monoclinic Mg5CdO6 [No. 12], (001) in-plane biaxial strain of +1.5%, no out-of-plane cell relaxation | PBEsol | electron effective mass: 0.30 m_e
orthorhombic SnGeSi2O8 [No. 65], (001) biaxial strain, ε = -0.8% | RPBE+D3 | electron effective mass: 0.29 m_e
orthorhombic ordered Sn0.75Ge0.25O2 [No. 71], (100) biaxial strain, ε = +1.5% | vdW-DF-C09 | electron effective mass: 0.16 m_e
orthorhombic NaGe3P3 [No. 26], (001) biaxial strain, ε = -1% | PBE+D3 | electron effective mass: 0.39 m_e
HfSiO4 [P-3m1], at 0.5 GPa | PBE | electron effective mass: 0.79 m_e
monoclinic K2PbGeO4 [No. 5] | WC | electron effective mass: 1.37 m_e
tetragonal ordered Hf0.5Zr0.5O2 [No. 88] | r2SCAN | electron effective mass: 0.90 m_e
rhombohedral TiSiC2 [No. 160], (0001) biaxial strain, ε = +1% | r2SCAN | electron effective mass: 0.81 m_e
trigonal Ga6P5As [No. 156] | PBE | electron effective mass: 0.18 m_e
tetragonal Al3As2Sb [No. 119] | PW91 | electron effective mass: 0.11 m_e
tetragonal LaBiAl2O6 [No. 123], at the lattice parameters of LaYAl2O6 | r2SCAN | electron effective mass: 0.44 m_e
AlInGa2O6 [P-3m1], +1.5% biaxial strain in the (10-10) plane, other dimensions held | PBEsol | electron effective mass: 0.21 m_e
rhombohedral ordered AlP0.6As0.4 [No. 160] | PBEsol | electron effective mass: 0.32 m_e
orthorhombic Si2N2O [No. 36], (001) biaxial strain, ε = -2.4% | r2SCAN | electron effective mass: 0.46 m_e
Na4SnS4 [P-421c], +1% uniaxial strain along [110] | PBE | electron effective mass: 0.32 m_e
tetragonal CdZnTiSe4 [No. 82] | GLLB-SC (remark: doubtful) | electron effective mass: 0.78 m_e